DFT results

Crystal & Space group & Theory & Computed E$_{g}$^dir [eV] \\
\hline
trigonal Sb$_{2}$Te$_{2}$ClI & P3m1, no. 156 & GLLB-SC & 1.140 \\